DFT results

When Sc on Hf's site next to a vacancy of O in monoclinic HfO2 in P21/c (on the O site with 4 Hf neighbours at a mean 2.20 Å, net spin 1 μB at charge 0 and 0 μB at charge -1, in a metastable form at charge 0) is calculated with DD-r²SCAN (remark: such values missed their lab check), the photon energy of vertical emission on electron capture at charge 0, if radiative is 1.07 eV and the vertical optical transition energy for electron ionization at q = -1 is 3.08 eV.
We ran r²SCAN ΔSCF on r²SCAN+rVV10 geometries on an S atom (bonded to O of the surface; accepting 2 H bonds from O) of adsorbed atomic S on α-cristobalite SiO<sub>2</sub>(101) surface with 2.4 OSi(CH3)3 and 2.4 OH groups per nm² (adsorbate coverage of 0.61 per nm²) (remark: not checked against measurements; one of several forms of this termination; at best metastable, as a reacted form is lower) and found that its S 2p3/2 XPS shift due to initial-state effects, relative to S with 2 bonded H neighbors in H<sub>2</sub>S vapor is -0.45 eV.